| Crystal | Symmetry | System | Method | Remark | Result |
|---|---|---|---|---|---|
| rutile (TiO2) | - | Pt at the Ti position (Pt_Ti), total magnetic moment 1 μB for q = +1 and 0 μB for q = 0 | r²SCAN | depends on the cell's size; the host also self-traps holes; from an extrapolated curve; such barriers missed their lab check, and real ones can be far lower | Marcus capture barrier (hole capture at charge 0) 0.05 eV |
| ordered Hf0.5Zr0.5O2 | Pc | Sr at the Hf position (Sr_Hf), total magnetic moment 0 μB for q = 0 and 1 μB for q = -1 | HSE06 | a lower electronic state was found; one charge is never the lowest (negative U); the host also self-traps holes; from an extrapolated curve; such barriers missed their lab check, and real ones can be far lower | Marcus capture barrier (hole capture at charge -1) 0.28 eV |
| 4H-SiC | P63mc | Al on C's site, on the hexagonal site of C, net spin 2 μB at charge +1 and 1 μB at charge 0 | HISS | the same atoms are lower as another defect; the spin is unsure; the carrier changes its orbital on the way; such barriers missed their lab check, and real ones can be far lower | Marcus capture barrier (electron capture at charge +1) 1.62 eV; Marcus capture barrier (hole capture at charge 0) 0.79 eV |
| indium gallium zinc oxide InGaZnO4 | P2/m | Sn-N pair (Sn_In–N_O), In and O sites in an ordered cation arrangement, the In site with 6 O neighbours (mean distance 2.19 Å), the O site with 3 In + 1 Zn (mean distance 2.12 Å), net moment of 2 μB in charge state +2 and 1 μB in charge state +1, taking the metastable configuration of charge state +1 | HSE06 | one charge is never the lowest (negative U); the pair isn't bound at some charges; such barriers missed their lab check, and real ones can be far lower | Marcus capture barrier (electron capture at charge +2) 0.83 eV; classical capture barrier from the configuration-coordinate curves (hole capture at charge +1) 0.07 eV; Marcus capture barrier (hole capture at charge +1) 0.08 eV |